Compound  Space group  Case  Theory  Remark  Result  lab value
niobium tungsten telluride (NbWTe4)  Cm  iodine atom occupying a tellurium lattice site (site 2 of 4), 1 in 24  PET-OMat-S (machine-learned potential)  doubtful: it includes the strain energy of another functional's geometry  substitution energy -0.1 eV  -
(10-10)-oriented ordered Sn0.5Ge0.5 surface  P-3m1  7.4 Å film, hydrogen-capped  GGA-PBEsol  -  E_vac − EF 4.2 eV  -
(11-20)-oriented alpha-lithium aluminium oxide surface  -  7.1 Å film  PBE+D3(BJ)  doubtful: it includes the strain energy of another functional's geometry  surface energy per unit area 2.5 J/m^2  -
Cs2LiCl3  Cmcm  (110) surface, 12.6 Å film  GGA-PBE  -  theoretical electronic band gap 4.3 eV  -
L12 Pt3Zn  Pm-3m  -  GGA-PBE  -  density of electronic states g(E) within roughly 0.2 eV on either side of the Fermi level 0.818 states/eV per atom; Fermi-surface average of vF 4.618 10⁵ m/s  -
magnesium lead titanium oxide (MgPbTi2O6)  I4mm  -  GGA-PBEsol  -  formation enthalpy -2.6 eV per atom  -
Sn5ZnO6  Pm  -  r2SCAN+D3(BJ)  -  theoretical electronic band gap 0.7 eV  -
sinoite (disilicon dinitride oxide)  -  (010) face, 8.2 Å film  HSE06@PBE  -  valence band maximum below the vacuum level 7.4 eV  -
ordered In0.5Al0.5N  P3m1  neutral indium vacancy, 36-atom cell, from the pure elements  r²SCAN  -  energy of formation 5.9 eV  -
Ti3Hf2C2N3  R3m  -  r2SCAN+SOC  doubtful: it includes the strain energy of another functional's geometry  formation enthalpy -1.6 eV per atom  -
Be6TeS5  Cm  -  GGA-PBEsol  -  mass density 3.080 g cm⁻³; average nearest-neighbor distance 2.117 Å; a-axis lattice constant 6.089 Å; unit-cell parameter b 10.55 Å; lattice constant c 6.084 Å; interaxial angle β in the conventional cell 109.4 degrees  -
(001)-oriented tritantalum pentanitride surface  Cmcm  10.3 Å film  r²SCAN  doubtful: it includes the strain energy of another functional's geometry  surface energy per unit area 1.9 J/m^2  -
yttrium scandium aluminum nitride (YScAlN3)  P3m1  (11-20) face, 6.4 Å film  PET-MAD-S 1.6 (machine-learned potential)  -  surface energy per unit area 2.0 J/m^2  -
tantalum vanadium carbide (Ta2VC3)  I4/mmm  (110) face, 4.4 Å film  GGA-PBE  -  density of electronic states g(E) within roughly 0.2 eV on either side of the Fermi level 0.461 states/eV per atom  -
moncheite (platinum ditelluride)  -  -  GGA-PBEsol  -  density of electronic states g(E) within roughly 0.2 eV on either side of the Fermi level 0.420 states/eV per atom  -
CdZnS2  P3m1  (11-20) surface, 5.9 Å film  GLLB-SC  -  theoretical smallest valence-to-conduction band gap at the same k-point 4.179 eV  -
gallium scandium nitride (GaSc5N6)  P-6m2  -  r²SCAN  -  a-axis lattice constant 3.682 Å; lattice constant c 13.40 Å  -
intermetallic MoW5CoIr  Pmm2  -  GGA-PBE  -  average distance d_avg from W to the 14 nearest atoms 2.888 Å  -
SnPbAl4O8  Pm  -  GGA-PBEsol  -  CBM effective mass 0.85 m0  -
intermetallic Pt3Ga7  Im-3m  silicon atom occupying a gallium lattice site (4-fold site), 1 in 28  GGA-PBEsol  -  a-axis lattice constant 8.756 Å; mean distance between the dopant and its 4 nearest neighbours 2.507 Å; relative change in volume per atom -0.295 %  -
(010)-oriented BiSb3Se2Te4 surface  Cm  4.2 Å film  GGA-PBE  -  valence band maximum below the vacuum level 5.0 eV  -
(100)-oriented Al3PAs2 surface  I-4m2  5.9 Å film  r²SCAN  doubtful: it includes the strain energy of another functional's geometry  surface energy per unit area 1.0 J/m^2  -
SnSi2  Imm2  -  LDA  doubtful: it includes the strain energy of another functional's geometry  formation enthalpy 0.1 eV per atom  -
stishovite (silicon(IV) oxide)  -  (100) face, 4.2 Å film  optB88-vdW  -  electron affinity χ 4.7 eV  SiO2 (phase not stated): electron affinity = 0.9 eV